Calculated properties

Nb in No. 225
functional: PBEsol
density of states within about 0.2 eV of the Fermi level: 1.472 states/eV per atom
mean Fermi velocity: 5.232 10⁵ m/s

Mg2Cd2Se3Te in No. 156, under biaxial strain of +2.4% in the (0001) plane
functional: PBE0
theoretical smallest direct gap: 2.532 eV

Mg2SnGeN4 in No. 7, under biaxial strain of -1% in the (001) plane
functional: PBEsol
volume: 12.7 Å³ per atom

CoNiCu in P3m1
functional: LDA
density of states within about 0.2 eV of the Fermi level: 1.130 states/eV per atom
mean Fermi velocity: 2.867 10⁵ m/s
spin polarisation near the Fermi level: -67.73 %
largest spin moment on one atom: 1.557 μB

HfSnS2Se2 in P3m1, -3.6% biaxial strain in the (0001) plane
functional: LDA
energy relative to the unstrained cell: 30.92 meV/atom
mean in-plane stress, positive in tension: -6.127 GPa

polar orthorhombic ZrO2, +2.4% [100] uniaxial strain, lateral dimensions fixed
functional: PBEsol
energy relative to the unstrained cell: 6.803 meV/atom
uniaxial stress, positive in tension: 7.682 GPa

alpha-quartz GeO2 in P3121, +2.4% biaxial strain in the (0001) plane, other dimensions held
functional: PBE
energy relative to the unstrained cell: 4.084 meV/atom
mean in-plane stress, positive in tension: 1.852 GPa

GeSb2Te4, 2D sheet, uniaxially strained in-plane by +1%, normal to a shortest lattice vector
functional: rSCAN
theoretical band gap: 0.44 eV

wurtzite SiGe in No. 186
functional: PBEsol
theoretical band gap: 0.35 eV
measured: Si0.5Ge0.5 (alloy, amorphous): optical gap 1.45 eV (film, hydrogenated a-Si,Ge:H, about 50 at.% Ge, glow discharge, Tauc plot)

Au2Ga5 in No. 139, P = 8 GPa
functional: TPSS
density of states within about 0.2 eV of the Fermi level: 0.328 states/eV per atom

AlBNAs in No. 187, +1% (0001) biaxial strain, out-of-plane dimension fixed
functional: LDA (VWN)
remark: doubtful
hole mass (harmonic mean over directions): 1.002 m_e

Mo4S7Se in No. 8, +1.5% [010] uniaxial strain, lateral dimensions fixed
functional: r2SCAN+D3(BJ)
mean distance to the nearest neighbour: 2.409 Å
shortest distance from S to its first shell of neighbours: 2.390 Å
longest distance from S to its first shell of neighbours: 2.414 Å